With GGA-PBEsol, we obtain for AlSc4YN6 (space group P3m1) an elastic constant C33 of 435.8 GPa, an elastic constant C44 of 143.8 GPa and a Poisson's ratio (Hill average) of 0.218. With OFR2, we obtain for neutral antisite vanadium on the Fe sublattice in AuFe4V (space group F-43m) (supercell size: 24 atoms) (remark: doubtful) a density of states within about 0.4 eV of the Fermi level of 0.647 states/eV per atom, a spin polarisation near the Fermi level of -10.28 %, a net spin moment of the cell of 21.81 μB and a largest spin moment on one atom of 2.121 μB.